DFT results

formula & case & method & remark & result \\
\hline
S-doped In$_2$O$_3$ (Ia-3, 9.5×10²⁰ cm⁻³, 2.08% of O sites substituted) & neutral dopants in a periodic supercell, undoped r2SCAN lattice parameters, without SOC & LAK on r2SCAN geometries & not checked against measurements & shift caused by doping in the lowest of the levels split from the top of the valence band -0.084 eV; Bloch spectral weight of the lowest level of the split VBM 18 %; dopant-induced energy shift of the second-lowest-lying state split from the valence-band edge -0.001 eV; spectral weight in the next-to-lowest level arising from valence band edge splitting 69 % \\
bulk BAs (F-43m) in which 1.56% of the boron sites are occupied by zinc (impurity density 5.7×10²⁰ cm⁻³) & neutral dopants in a periodic supercell, undoped r2SCAN lattice parameters, without SOC & r²SCAN & not checked against measurements & shift caused by doping in the lowest of the levels split from the top of the valence band -0.603 eV; Bloch spectral weight of the lowest level of the split VBM 15 %; dopant-induced energy shift of the second-lowest-lying state split from the valence-band edge 0.168 eV; spectral weight in the next-to-lowest level arising from valence band edge splitting 83 % \\
bulk AlP (F-43m) in which 3.12% of the phosphorus sites are occupied by germanium (impurity density 7.6×10²⁰ cm⁻³) & neutral dopant in a -43m configuration, repeated periodically, cell clamped at the dopant-free r2SCAN lattice, SO coupling ignored & HSE06 on r2SCAN geometries & not checked against measurements; another form is close in energy, and other methods may prefer it; its carriers are neither clearly free nor bound; the valence band edge is ill-defined & ΔE on doping, lowest split VBM level (minority spin) -0.229 eV; host VBM character of the lowest VBM-derived minority-spin level 54 %; doping-induced energy shift of the second-lowest VBM sublevel, minority spin 0.531 eV; spectral weight of the second-lowest VBM-derived level (minority spin) 45 % \\
bulk AlSb (F-43m) in which 1.56% of the antimony sites are occupied by oxygen (impurity density 2.7×10²⁰ cm⁻³) & periodic neutral dopants, r2SCAN+rVV10 lattice of the undoped material, dopant site symmetry 3m, SOC not included & r²SCAN & not checked against measurements & doping-induced shift of the lowest level of the split valence band edge (majority spin) -0.068 eV; spectral weight of the lowest level of the split valence band edge (majority spin) 14 %; dopant-induced shift ΔE of the second-lowest sublevel of the majority-spin valence-band edge -0.020 eV; spectral weight of the 2nd-lowest sublevel of the split VB edge for majority spin 62 %; doping-induced shift of the third-lowest split valence-band-edge level (majority spin) 0.054 eV; percentage spectral weight of the third-lowest split VBM level, majority-spin channel 17 % \\
HfS2 (P-3m1) with P on 5.56% of the S sites (1.7×10²¹ cm⁻³) & ordered uncharged dopants in a bulk layered crystal, r2SCAN+rVV10-optimized lattice of the undoped material, spin-orbit effects ignored & r2SCAN on r2SCAN+rVV10 geometries & not checked against measurements; its carriers are neither clearly free nor bound; the valence band edge is ill-defined & ΔE on doping, lowest split VBM level (minority spin) -0.283 eV; host VBM character of the lowest VBM-derived minority-spin level 31 %; doping-induced energy shift of the second-lowest VBM sublevel, minority spin 0.420 eV; spectral weight of the second-lowest VBM-derived level (minority spin) 60 % \\
GaN (P63mc) with Ca on 6.25% of the Ga sites (2.7×10²¹ cm⁻³) & periodic array of neutral dopants, at the undoped r2SCAN lattice, no spin-orbit coupling & TASK on r2SCAN geometries & not checked against measurements; the valence band edge is ill-defined & ΔE on doping, lowest split VBM level (minority spin) -0.098 eV; host VBM character of the lowest VBM-derived minority-spin level 63 %; doping-induced energy shift of the second-lowest VBM sublevel, minority spin 0.361 eV; spectral weight of the second-lowest VBM-derived level (minority spin) 30 % \\
GaAs (F-43m) with Hg on 6.25% of the Ga sites (1.4×10²¹ cm⁻³) & periodic array of neutral dopants, at the undoped r2SCAN lattice, no spin-orbit coupling & LAK on r2SCAN geometries & not checked against measurements & shift caused by doping in the lowest of the levels split from the top of the valence band -0.749 eV; Bloch spectral weight of the lowest level of the split VBM 12 %; dopant-induced energy shift of the second-lowest-lying state split from the valence-band edge 0.262 eV; spectral weight in the next-to-lowest level arising from valence band edge splitting 85 % \\
bulk ZnSe (F-43m) in which 3.12% of the zinc sites are occupied by copper (impurity density 6.9×10²⁰ cm⁻³) & neutral dopants in a periodic supercell, undoped r2SCAN lattice parameters, without SOC & LAK on r2SCAN geometries & not checked against measurements; its carriers are neither clearly free nor bound; the valence band edge is ill-defined & ΔE on doping, lowest split VBM level (minority spin) -0.285 eV; host VBM character of the lowest VBM-derived minority-spin level 35 %; doping-induced energy shift of the second-lowest VBM sublevel, minority spin 0.275 eV; spectral weight of the second-lowest VBM-derived level (minority spin) 64 % \\
F-43m InP with [Sn_P] = 1.2×10²¹ cm⁻³ (6.25% of P sites) & regular array of uncharged dopant atoms, r2SCAN+rVV10-optimized cell of the undoped host, spin-orbit effects omitted & HSE06 on r2SCAN geometries & not checked against measurements; its carriers are neither clearly free nor bound; the valence band edge is ill-defined & shift caused by doping in the lowest of the levels split from the top of the valence band -0.527 eV; Bloch spectral weight of the lowest level of the split VBM 28 %; dopant-induced energy shift of the second-lowest-lying state split from the valence-band edge 0.458 eV; spectral weight in the next-to-lowest level arising from valence band edge splitting 69 % \\
In$_2$O$_3$ (Ia-3) doped on In sites at an atomic ratio Ce/(Ce + In) = 6.25% (1.9×10²¹ cm⁻³) & neutral impurity under periodic boundary conditions, site surrounded by 6 O, site-symmetry group 2, cell held at the undoped r2SCAN lattice, without spin-orbit coupling & HSE06 on r2SCAN geometries & not checked against measurements; another form is close in energy, and other methods may prefer it; dopant states pin the Fermi level, so the carrier count is an estimate & ΔE on doping, lowest split VBM level (minority spin) -0.134 eV; host VBM character of the lowest VBM-derived minority-spin level 8 %; doping-induced energy shift of the second-lowest VBM sublevel, minority spin -0.018 eV; spectral weight of the second-lowest VBM-derived level (minority spin) 84 % \\
Hf-doped In$_2$O$_3$ (Ia-3, 4.8×10²⁰ cm⁻³, 1.56% of In sites substituted) & neutral impurity under periodic boundary conditions, site surrounded by 6 O, site-symmetry group 2, cell held at the undoped r2SCAN lattice, without spin-orbit coupling & LAK on r2SCAN geometries & not checked against measurements; another form is close in energy, and other methods may prefer it & shift caused by doping in the lowest of the levels split from the top of the valence band -0.156 eV; Bloch spectral weight of the lowest level of the split VBM 11 %; dopant-induced energy shift of the second-lowest-lying state split from the valence-band edge -0.010 eV; spectral weight in the next-to-lowest level arising from valence band edge splitting 86 % \\
4H-SiC (P63mc) with Be on 6.25% of the Si sites (3.0×10²¹ cm⁻³) & periodic array of neutral dopants, site beside 4 C (hexagonal), at the undoped r2SCAN lattice, site symmetry 3m, no spin-orbit coupling & HSE06 on r2SCAN geometries & not checked against measurements; another form is close in energy, and other methods may prefer it; its carriers are neither clearly free nor bound; the valence band edge is ill-defined & shift caused by doping in the lowest of the levels split from the top of the valence band -0.229 eV; Bloch spectral weight of the lowest level of the split VBM 47 %; dopant-induced energy shift of the second-lowest-lying state split from the valence-band edge 0.869 eV; spectral weight in the next-to-lowest level arising from valence band edge splitting 50 % \\
heavily Ga-doped diamond (Fd-3m, doping concentration 1.4 × 10²¹ cm⁻³, 0.781% of C lattice sites) & neutral dopants in a periodic supercell, undoped r2SCAN lattice parameters, without SOC & r²SCAN & not checked against measurements; its carriers are neither clearly free nor bound; the valence band edge is ill-defined & ΔE on doping, lowest split VBM level (minority spin) -0.499 eV; host VBM character of the lowest VBM-derived minority-spin level 47 %; doping-induced energy shift of the second-lowest VBM sublevel, minority spin 0.596 eV; spectral weight of the second-lowest VBM-derived level (minority spin) 50 % \\
Zn$_2$SnO$_4$ (P$_{4122}$) with Hf replacing 6.25% of the Zn atoms, i.e. 1.5×10²¹ Hf atoms per cm³ & neutral impurity under periodic boundary conditions, site surrounded by 6 O, site-symmetry group 2, cell held at the undoped r2SCAN lattice, without spin-orbit coupling & HSE06 on r2SCAN geometries & not checked against measurements; another form is close in energy, and other methods may prefer it & shift caused by doping in the lowest of the levels split from the top of the valence band -0.448 eV; Bloch spectral weight of the lowest level of the split VBM 9 %; dopant-induced energy shift of the second-lowest-lying state split from the valence-band edge -0.101 eV; spectral weight in the next-to-lowest level arising from valence band edge splitting 47 %; doping-induced shift of the third-lowest level into which the valence band edge splits 0.028 eV; spectral weight of the third-lowest level into which the valence band edge splits 25 % \\
2H-MoS$_2$ (space group P63/mmc) with N replacing 1.56% of the S atoms (5.8×10²⁰ cm⁻³) & ordered uncharged dopants in a bulk layered crystal, r2SCAN+rVV10-optimized lattice of the undoped material, spin-orbit effects ignored & TASK on r2SCAN+rVV10 geometries & not checked against measurements & shift caused by doping in the lowest of the levels split from the top of the valence band -0.604 eV; Bloch spectral weight of the lowest level of the split VBM 14 %; dopant-induced energy shift of the second-lowest-lying state split from the valence-band edge 0.140 eV; spectral weight in the next-to-lowest level arising from valence band edge splitting 84 % \\
Zn$_2$SnO$_4$ (P$_{4122}$) with Sb replacing 12.5% of the Sn atoms, i.e. 1.5×10²¹ Sb atoms per cm³ & neutral dopants in a periodic supercell, undoped r2SCAN lattice parameters, without SOC & LAK on r2SCAN geometries & not checked against measurements & shift caused by doping in the lowest of the levels split from the top of the valence band -0.187 eV; Bloch spectral weight of the lowest level of the split VBM 19 %; dopant-induced energy shift of the second-lowest-lying state split from the valence-band edge -0.045 eV; spectral weight in the next-to-lowest level arising from valence band edge splitting 46 %; doping-induced shift of the third-lowest level into which the valence band edge splits 0.007 eV; spectral weight of the third-lowest level into which the valence band edge splits 32 % \\
ZnO (space group P63mc) doped with 2.6×10²¹ cm⁻³ As (6.25% of the Zn sublattice) & periodic array of neutral dopants, undoped r2SCAN lattice, site symmetry m, no SOC & TASK on r2SCAN geometries & not checked against measurements & shift caused by doping in the lowest of the levels split from the top of the valence band -0.090 eV; Bloch spectral weight of the lowest level of the split VBM 13 %; dopant-induced energy shift of the second-lowest-lying state split from the valence-band edge 0.009 eV; spectral weight in the next-to-lowest level arising from valence band edge splitting 52 % \\
Cl-doped In$_2$O$_3$ (Ia-3, 4.8×10²⁰ cm⁻³, 1.04% of O sites substituted) & neutral dopants in a periodic supercell, undoped r2SCAN lattice parameters, without SOC & LAK on r2SCAN geometries & not checked against measurements & shift caused by doping in the lowest of the levels split from the top of the valence band -0.137 eV; Bloch spectral weight of the lowest level of the split VBM 11 %; dopant-induced energy shift of the second-lowest-lying state split from the valence-band edge -0.003 eV; spectral weight in the next-to-lowest level arising from valence band edge splitting 87 % \\
Zn$_2$SnO$_4$ (P$_{4122}$) with 3.12% of the Zn atoms replaced by In (7.7×10²⁰ cm⁻³) & neutral impurity under periodic boundary conditions, site surrounded by 6 O, site-symmetry group 2, cell held at the undoped r2SCAN lattice, without spin-orbit coupling & TASK on r2SCAN geometries & not checked against measurements; another form is close in energy, and other methods may prefer it & shift caused by doping in the lowest of the levels split from the top of the valence band -0.240 eV; Bloch spectral weight of the lowest level of the split VBM 7 %; dopant-induced energy shift of the second-lowest-lying state split from the valence-band edge -0.008 eV; spectral weight in the next-to-lowest level arising from valence band edge splitting 87 % \\
heavily Bi-doped diamond (Fd-3m, doping concentration 2.8 × 10²¹ cm⁻³, 1.56% of C lattice sites) & neutral dopants in a periodic supercell, undoped r2SCAN lattice parameters, without SOC & TASK on r2SCAN geometries & not checked against measurements; its carriers are neither clearly free nor bound & shift caused by doping in the lowest of the levels split from the top of the valence band -1.513 eV; Bloch spectral weight of the lowest level of the split VBM 16 %; dopant-induced energy shift of the second-lowest-lying state split from the valence-band edge 0.298 eV; spectral weight in the next-to-lowest level arising from valence band edge splitting 78 % \\
cubic BN (F-43m) with Se on 3.12% of the N sites (2.7×10²¹ cm⁻³) & periodic array of neutral dopants, at the undoped r2SCAN lattice, no spin-orbit coupling & r²SCAN & not checked against measurements & shift caused by doping in the lowest of the levels split from the top of the valence band -1.220 eV; Bloch spectral weight of the lowest level of the split VBM 9 %; dopant-induced energy shift of the second-lowest-lying state split from the valence-band edge 0.153 eV; spectral weight in the next-to-lowest level arising from valence band edge splitting 89 % \\